crystal & case & method & remark & minimum Zr–O bond length [angstrom] & max. Zr-O bond distance [angstrom] & substrate–adsorbate bond distance d(Zr–S) [angstrom] \\
\hline
hydroxylated m-ZrO$_2$($\bar{1}$11) at a bridging OH coverage of 4.5 nm⁻² & surface Zr atom (bonded to 6 O, and to S of the adsorbate; 1.3 Å below the adsorbate-free surface's top heavy atom) beside intact adsorbed BuSH, θ = 0.75 nm⁻² & r2SCAN+rVV10 & at best metastable, as a reacted form is lower; a bond of the surface opens & 2.04 & 2.23 & 2.83 \\